Computed values

formula; space group; theory; result; experiment
Sr2CdZrO5; Ima2; r²SCAN; E_form -2.9 eV atom⁻¹; -
ScCoIn2; Cmcm; r²SCAN; average volume per atom 19 Å³/atom; -
Li3MnNbO5; P-1; r2SCAN+U; "crystallographic density Dx 4.19 g/cc; E_hull (compound itself excluded from the hull) 50 meV/atom"; -
Na7NbSiSe8; P21; r²SCAN; average volume per atom 26 Å³/atom; -
RbKFeCl5; Pmmm; r2SCAN+U; "crystallographic density Dx 2.48 g/cc; E_hull (compound itself excluded from the hull) 18 meV/atom"; -
Na5AuBi2; C2/m; r²SCAN; E_form -0.5 eV atom⁻¹; -
maricite NaMnPO4; Pnma; r²SCAN; "crystallographic density Dx 3.47 g/cc; E_hull (compound itself excluded from the hull) -33 meV/atom; atomization energy per atom 5.11 eV atom⁻¹"; density = 3.47 g/cm³ (natrophilite, olivine type, calculated from X-ray cell)
PbB4O7; Pmn21; an optimally tuned hybrid (PBE-based); "optimally tuned short-range exact-exchange fraction 32.3 %; WF spread Ω for the orbital used to tune the hybrid 0.88 Å²"; -
LaVS3; Pnma; r2SCAN+rVV10; E_form -1.9 eV atom⁻¹; -
MnCrI4; P-1; r2SCAN+U; magnetic moment 0.0 μB per atom; -
Na2Li3B5O10; P21/c; HSE; computed band gap Eg 6.9 eV; -
Ba2H2Te; I4/mmm; r2SCAN+rVV10; computed band gap Eg 2.0 eV; -
SbSI; I-4; HSE; computed band gap Eg 1.9 eV; SbSI (phase not stated): band gap = 2.0 eV (approximate value)
FeCl2; Pnnm; r2SCAN+U+rVV10; "maximal altermagnetic spin-splitting energy 0.38 eV; average altermagnetic spin splitting 0.062 eV; E(lowest non-altermagnetic order) − E(lowest altermagnetic order) 8.0 meV per magnetic atom"; -
LiYS2; R-3m; r²SCAN; average volume per atom 20 Å³/atom; -
TcSe2O6; Imm2; r2SCAN+rVV10; E_form -1.0 eV atom⁻¹; -
Ca(OH)2·3H2O; P1; r2SCAN+D3; E_form -1.4 eV atom⁻¹; -
MgAuCd; P-62m; r²SCAN; E_form -0.4 eV atom⁻¹; -
RbTe; Pmma; r2SCAN+rVV10; average volume per atom 37 Å³/atom; -
AuVF6; P2/m; r2SCAN+U; "maximum on-site magnetic moment 0.80 Bohr magnetons; saturation magnetisation μ_0M_s 0.00 T; ferromagnetic stabilization energy relative to the lowest competing magnetic order -56 meV per magnetic atom"; -
Ti4CuAl8; Cmmm; r²SCAN; E_form -0.3 eV atom⁻¹; -
BaIn2As2; R-3m; r²SCAN; magnetic moment 0.0 μB per atom; -
NiSbO4; I41md; r2SCAN+U; computed band gap Eg 0.0 eV; -
Si2H4Cl3; P1; PBE+D3; magnetic moment 0.0 μB per atom; -